Calculated properties

formula; space group; theory; density [g/cm³]; mean distance to the nearest neighbour [Å]; lattice constant a [Å]; lattice constant b [Å]; lattice constant c [Å]; mean distance from the Li site to its first shell of neighbours [Å]
Li-Ir-Al compound Li5Ir6Al; No. 71; DFT (r2SCAN); 13.87; 2.470; 4.098; 5.787; 12.27; 2.624